{"compound": "GaAlAs2", "space_group": "P-4m2", "method": "DFT (LDA)", "harmonic average of the effective mass of holes over crystal directions [m_e]": 0.158}